Simulation summary

When the cleavage of the Si–N bond of the silicon nitride cluster model SiF3-NHSiH3 by H3PO4 in aqueous solution (6 extra explicit H2O, [etchant] = 1 M, associative pathway) is calculated with LC-ωPBE-D3(BJ)/SMD//B3LYP-D4 (remark: this method missed its lab check), the free energy of adduct intermediate IM3 with respect to the isolated reactants at 25 °C is -35.4 kJ/mol, the fourth transition-state free energy with respect to infinitely separated reactants (hydrogen transfer, 25 °C) is -24.2 kJ/mol, the ΔG_IM4 relative to the sum of the isolated reactants (adduct, T = 25 °C) is -34.9 kJ/mol, the Gibbs free energy of the fifth transition state (Si–N bond cleavage) relative to the separated reactants at 25 °C is 10.3 kJ/mol and the free energy of the product complex with respect to the isolated reactants at 25 °C is -45.8 kJ/mol.